C on Al's site near the interface of amorphous Al2O3 on amorphous InGa3Zn2O8 (0.6 Å into the amorphous InGa3Zn2O8 from interface 1, at a site bonded to 5 O) was studied in HISS (remark: one site in one model; shallow levels aren't counted), where its equilibrium charge state over the entire bandgap of amorphous InGa$_{3}$Zn$_{2}$O$_{8}$ equals 1 e.